At the r2SCAN+rVV10 level, trigonal Ge3S5Te [P31m] shows a calculated energy gap of 0.38 eV.
At the DSH level, trigonal InAl3N4 [P3m1] shows a calculated energy gap of 3.05 eV.
At the r2SCAN-L level, Hf3Zr [P-6m2] shows a calculated energy gap of 0.00 eV.
According to r²SCAN, trigonal MgZn5O6 [P3m1] has a calculated energy gap of 1.50 eV.
At the HISS level, rhombohedral In7P5Sb2 [R3m] shows a calculated energy gap of 0.39 eV.
According to r²SCAN, BaAgAl [P4/nmm] (on the lattice of BaAgSn) has a calculated energy gap of 0.00 eV.
According to HSE, γ-caesium lead iodide (uniaxially strained by -1.6% along [100]) has a calculated energy gap of 3.22 eV.
According to vdW-DF-cx, tetragonal Pd2InAl [P4/mmm] has a calculated energy gap of 0.00 eV.
At the SCAN0 level, tetragonal MgBeGe2Sb4 [I-4] shows a calculated energy gap of 1.18 eV.
According to HSE, delafossite LaCuO2 (uniaxial ε_[11-20] = +3%, ε⊥ = 0) has a calculated energy gap of 3.79 eV.
According to HSE, monoclinic La2Zn3Al [Cm] has a calculated energy gap of 0.00 eV.
At the r²SCAN level, tetragonal V7Cr [I4/mmm] ((001) plane strained biaxially by +1.5%) shows a calculated energy gap of 0.00 eV.
According to AM05, InGa4AlSb6 [P3m1] has a calculated energy gap of 0.00 eV.
According to HSE12s, orthorhombic ScGa2AlN4 [Pmm2] (uniaxially strained by +1% along [100]) has a calculated energy gap of 3.91 eV.
According to GGA-PBEsol, triclinic AlGa3Se6 [P1] (constrained to the AlGa3S6 lattice) has a calculated energy gap of 1.01 eV.
At the PBE0 level, monoclinic Sn3Ge3Se2Te4 [Cm] shows a calculated energy gap of 0.99 eV.
According to HSE, orthorhombic Ga3AlPSb3 [Amm2] has a calculated energy gap of 0.22 eV.
According to HISS, NbTi2InB [P4/mmm] (on the lattice of HfTi2InB) has a calculated energy gap of 0.00 eV.
At the r2SCANh+SOC level, cubic BaSrLuBiO6 [F-43m] shows a calculated energy gap of 3.45 eV.
According to HSEsol, Mg2CdZn3O6 [P3m1] has a calculated energy gap of 2.91 eV.
At the GW (G₀W₀@r2SCAN) level, triclinic LiSn2Br5 [P-1] (constrained to the LiSn2Cl5 lattice) shows a calculated energy gap of 2.71 eV.
At the GFN1-xTB (tight binding) level, orthorhombic SnGe5Si2 [Cmm2] ((001) plane strained biaxially by +1.5%) shows a calculated energy gap of 0.00 eV.
At the LDA level, HfZrO4 [I41/a] shows a calculated energy gap of 4.17 eV.
At the GLLB-SC level, Mg3ZnSeTe3 [Cm] (+0.75% biaxial strain in the (100) plane) shows a calculated energy gap of 2.98 eV.